First-principles data

r2SCAN+rVV10 gives zinc-blende CdTe in F-43m a G of 14 GPa and a Young's modulus (Y) of 36.8 GPa. Measurements on it find a shear modulus of 14.2 GPa and a Young's modulus of 37 GPa (zincblende).